Formula; Space group; System; Functional; Result
Pb3Sn3SeTe5 (110) surface; P2/m, #10; 7.7 Å thick film; DFT (LDA); electron affinity 4.36 eV
Y3ScO6; Cmc2_1, #36; neutral missing Sc atom, 40-atom supercell, referenced to the pure elements; DFT (r2SCAN); defect formation energy 12.62 eV
MgZrN2; -; (001) film, about 11 Å thick ({11-20} on the underlying hexagonal axes), with Ca for the outermost Mg; DFT-PBEsol; "mean distance to the nearest neighbour 2.086 Å; height between the outermost atoms 9.650 Å; distance from a replaced site to the nearest atom of the rest of the film 2.275 Å"
Ni3N; P6322; (11-20) surface, 9.1 Å film; DFT (r2SCAN); work function 4.55 eV